Task: estimate the B3LYP-D4/C-PCM result for the third transition state in the aqueous cleavage of the Si-F bond of Si(OSiH3)2(OH)-F (a cluster model of fluorinated SiO2) by water (3 further explicit waters, in pure water, associative path; at this point: Si-F breaks and 2 H transfers).
Answer: Si–F distance to the leaving group 2.118 Å and modulus of the imaginary frequency ω$_{i}$ 167 cm⁻¹

Q: What does ωB97X-D3(BJ) give for gaseous SiF(OH)3⁺ (doublet, cation of: fluorotrihydroxysilane)?
A: The d(Si–F) is 1.551 Å, the shortest central atom–ligand distance d(Si–O) is 1.569 Å, the longest Si–O distance from the central atom to a ligand is 1.676 Å, the minimum bond angle θ(F–Si–O) is 109 deg, the largest angle subtended at Si by F and O is 120 deg and the smallest O–Si–O bond angle is 83 deg.